DFT results

zircon-type EuCrO4 / DFT-HSE06 / largest single-site spin moment (m_max) 6.015 μB
As5 Ga2 In4 Sb1 (space group P2, monoclinic), point defect V_{As}^0 (site 2 of 3), simulation box of 24 atoms / DFT-HSE06 / computed E_LUMO − E_HOMO 0.000 eV
KLiMnCl6 (space group P312), (11-20) surface, 6.2 Å film / DFT-PBEsol / magnetization M 0.33 μ_B/atom
Co5 Mo1 Ti6 (space group Cmmm, orthorhombic), (010) facet, 12.5 Å thick / r2SCAN+rVV10 / E_surf 2.38 J/m²
Co2 Ni1 (space group I4/mmm, tetragonal), (110) facet, 8.6 Å thick / DFT-r2SCAN / magnetization M 1.50 μ_B/atom
Mn2Ge (space group Fmmm) / SevenNet-l3i5 (machine-learned potential) / volume 13.5 Å³/atom
Co2 Cu3 Zr3 (space group P31m, trigonal), point defect V_{Zr}^0, simulation box of 24 atoms / DFT-PBEsol / electronic density of states near the Fermi level (within about 0.4 eV) 0.780 states/eV per atom
Ba5 Bi5 Ga2 (space group C2/m, monoclinic), (110) facet, 9.0 Å thick / DFT-r2SCAN (remark: doubtful) / work function φ 2.80 eV
Mo1 S3 Se1 W1 (space group Imm2, orthorhombic), point defect Bi_{Mo} (site 1 of 2), site fraction 1/4 / r2SCAN+rVV10 / computed widest band gap in the vicinity of the Fermi level 0.333 eV / computed E_LUMO − E_HOMO 0.000 eV
SnGeTa2O6 (space group C2) / DFT-r2SCAN (remark: doubtful: the cell and its end members may not have kept one structure) / enthalpy of mixing ΔH_mix from the C2 end members SnTaO3 and GeTaO3 -6.442 meV per atom
In3 Rh2 Sc3 (space group P-62m, hexagonal), (10-10) facet, 19.2 Å thick / PET-OMAD-S (machine-learned potential) / E_surf 1.56 J/m²
Zr4N3 (space group I4/mmm), neutral C interstitial, 35-atom cell / DFT-PBEsol / electronic density of states near the Fermi level (within about 0.4 eV) 0.404 states/eV per atom
Pt2 Rh1 Zn1 (space group R-3m, rhombohedral) / DFT-HSE06 / magnetization M 0.38 μ_B/atom
Mo2 S1 Se7 W2 (space group P3m1, trigonal), point defect V_{Mo}^0 (next to 6 Se), simulation box of 36 atoms / DFT (LDA) (remark: doubtful: the moment doesn't fit the electron count, so bands are partly filled on this k-mesh) / computed E_LUMO − E_HOMO 0.000 eV
Co1 K5 O2 Se1 (space group P4/mmm, tetragonal), point defect V_{Se}^0, 36-atom supercell, elemental reference states / DFT-PBEsol / formation energy E_f 3.96 eV
Hg2Zn2SeTe3 (space group R3m) / DFT-r2SCAN / unit cell dimension a 4.402 angstrom / cell length c 43.51 angstrom
As1 Pb1 Rb1 (space group P6_3mc, hexagonal), point defect Au_{Pb}, site fraction 1/8 / DFT-HSE06 (remark: doubtful) / computed widest band gap in the vicinity of the Fermi level 0.302 eV / M_tot per cell 0.000 μB / largest single-site spin moment (m_max) 0.000 μB
Au1 Ni1 Pd2 (space group R-3m, rhombohedral), (11-20) facet, 6.9 Å thick / r2SCAN+rVV10 / magnetization M 0.39 μ_B/atom
Ag1 Pd1 Sc2 (space group Fm-3m, cubic), point defect Sc_{Pd}^0, simulation box of 32 atoms / PBEsol+DMFT / largest screened d-shell local moment in the paramagnetic phase 0.026 μB / largest instantaneous d-shell moment m_inst 0.762 μB
Cu2 Ga1 Ti3 (space group P4/mmm, tetragonal) / mBEEF (remark: doubtful: it includes the strain energy of another functional's geometry) / ΔHf -0.25 eV atom⁻¹
Co2 Ni4 Pd3 (space group C2/m, monoclinic), (001) facet, 11.0 Å thick / DFT-r2SCAN / magnetization M 0.91 μ_B/atom
Sc3RhGaAl2Sn2 (space group Amm2), (010) surface, 12.0 Å film / rev-vdW-DF2 (remark: doubtful: it includes the strain energy of another functional's geometry) / E_surf 1.11 J/m²
Cd1 Se1 Te7 Zn7 (space group Pm, monoclinic), point defect H_{i}^0, 32-atom supercell, elemental reference states / PBEsol+D3(BJ) (remark: doubtful: it includes the strain energy of another functional's geometry) / formation energy E_f 1.73 eV
W2Mo2NbCrC6 (space group Cm) / DFT-r2SCAN / avg. distance from Cr to its 6 NNs 2.172 angstrom / avg. distance from Nb to its 6 NNs 2.203 angstrom